First-principles data

NbZrN₂ in No. 59; rev-vdW-DF2 (remark: doubtful: it includes the strain energy of another functional's geometry); ΔE vs. Pmma order -34.40 meV atom⁻¹
ordered Sn₀.₅Si₀.₅ in No. 24; SCAN (remark: doubtful: it includes the strain energy of another functional's geometry); ΔE vs. Pmma order -30.47 meV atom⁻¹